First-principles data

Compound; Space group; Case; Functional; Remark; Result
dititanium nitride; P4₂/mnm; Clᵢ center, another low site, Cl next to 6 Ti and 2 N, 1.77 Å from the nearest ideal Ti site; RPBE on rescaled r2SCAN geometries; "not checked against measurements; the lowest interstitial has a host atom off its site, which may take a high barrier to reach"; ΔE vs. r2SCAN ground-state site (Cl coordinated by 6 Ti, off-site host N), excl. ZPE 0.12 eV
dimolybdenum carbide; Pbcn; Nᵢ center, another low site, N next to 6 Mo and 2 C, 2.07 Å from the nearest ideal Mo site; RPBE on rescaled r2SCAN geometries; "not checked against measurements; the lowest interstitial has a host atom off its site, which may take a high barrier to reach"; relative energy E_rel with respect to the site most favoured by r2SCAN (N with 6 Mo and 1 C neighbours, host C pushed off its lattice site, no zero-point correction) 0.09 eV
Al₃Ni₂; P3̄m1; Bᵢ center, another low site, B next to 3 Ni and 4 Al, host Al displaced off the lattice sites, 1.22 Å from the nearest ideal Al site; PBEsol on rescaled r2SCAN geometries; "not checked against measurements; the lowest interstitial has a host atom off its site, which may take a high barrier to reach"; relative energy E_rel with respect to the site most favoured by r2SCAN (B with 8 Al and 3 Ni neighbours, host Ni pushed off its lattice site, no zero-point correction) 0.04 eV
niobium trialuminide; I4/mmm; Clᵢ center, another low site, Cl next to 3 Al and 2 Nb, 1.35 Å from the nearest ideal Al site; RPBE on rescaled r2SCAN geometries; not checked against measurements; E − E_ref (no ZPE, ref. = most stable site in r2SCAN, with Cl adjacent to 5 Al + 1 Nb) 0.14 eV
Ni; Fm-3m; interstitial I, ferromagnetic, another low site, I takes a site of Ni and pushes that atom out, I next to 13 Ni, host Ni displaced off the lattice sites, 0.00 Å from the nearest ideal Ni site; r2SCAN on rescaled RPBE geometries; "not checked against measurements; the lowest interstitial has a host atom off its site, which may take a high barrier to reach; the small cell strains the interstitial, raising its energy; this functional tends to overestimate metals' moments"; relative energy above the RPBE most stable site (I next to 12 Ni, host Ni displaced off the lattice sites), without zero-point energy 0.00 eV
tantalum disilicide; P6₂22; Oᵢ center, another low site, O next to 2 Si and 2 Ta, 1.40 Å from the nearest ideal Si site; r2SCAN+rVV10 on rescaled r2SCAN geometries; not checked against measurements; relative energy E_rel with respect to the site most favoured by r2SCAN (O with 2 neighbouring Si, no zero-point correction) 0.15 eV
trimolybdenum silicide; Pm3̄n; Sᵢ center, another low site, S next to 1 Si and 4 Mo, 1.33 Å from the nearest ideal Si site; PBEsol on rescaled r2SCAN geometries; not checked against measurements; energy relative to r2SCAN's most stable site (S next to 1 Si and 4 Mo, host Si displaced off the lattice sites), without zero-point energy 0.01 eV
tungsten disilicide; I4/mmm; Fᵢ center, another low site, F next to 1 Si and 2 W, 1.04 Å from the nearest ideal Si site; r²SCAN; not checked against measurements; E − E_ref (no ZPE, ref. = most stable site in r2SCAN, with F adjacent to 1 Si + 1 W) 0.13 eV
Nb2N; P-31m; interstitial C, another low site, C takes a site of N and pushes that atom out, C next to 6 Nb, host N displaced off the lattice sites, 0.03 Å from the nearest ideal N site; PBEsol on rescaled r2SCAN geometries; "not checked against measurements; the lowest interstitial has a host atom off its site, which may take a high barrier to reach"; ΔE vs. r2SCAN ground-state site (C coordinated by 6 Nb, off-site host N), excl. ZPE 0.07 eV
rhodium aluminide; Pm3̄m; Heᵢ center, another low site, He next to 1 Al, 1.05 Å from the nearest ideal Al site; r²SCAN; not checked against measurements; E − E_ref (no ZPE, ref. = most stable site in r2SCAN, with He adjacent to 1 Al + 1 Rh) 0.02 eV
cobalt; P6₃/mmc; Heᵢ center, ferromagnetic, another low site, He next to 4 Co, 1.39 Å from the nearest ideal Co site; PBEsol on rescaled RPBE geometries; not checked against measurements; site energy relative to the RPBE ground-state site (He with 3 Co neighbours), no zero-point correction 0.15 eV
TiAlN2; I41/amd; interstitial He, another low site, He next to 1 Al and 2 N, 0.95 Å from the nearest ideal Al site; RPBE on rescaled r2SCAN geometries; not checked against measurements; site energy relative to the r2SCAN minimum (He surrounded by 2 Ti, 4 N and 2 Al), ZPE-uncorrected -0.02 eV
tungsten carbide; P6̄m2; Pᵢ center, another low site, P next to 3 C, 1.68 Å from the nearest ideal C site; r2SCAN+rVV10 on rescaled r2SCAN geometries; "not checked against measurements; the small cell strains the interstitial, raising its energy"; relative energy E_rel with respect to the site most favoured by r2SCAN (P with 6 W and 9 C neighbours, host C pushed off its lattice site, no zero-point correction) 0.18 eV